Computed values

Calculations on the reaction Mo(C6H6)* + O* → Mo* + cyclo[CH(O)CHCHCHCHCH]* on Mo(111) with rev-vdW-DF2 (remark: the saddle is only one stage's, and another may be higher; DFT didn't follow the whole path) yield a r(Mo···C) of the scissile bond in the transition structure of 2.17 angstrom, a C-O bond length in the transition state (forming bond) of 1.69 angstrom, a rigid-slab imaginary frequency at the first-order saddle point, given as a positive number of 271 cm-1, a net adsorbate charge at the transition state from Bader analysis of -1.63 e and a change in forward activation energy on including zero-point energy of -0.11 eV.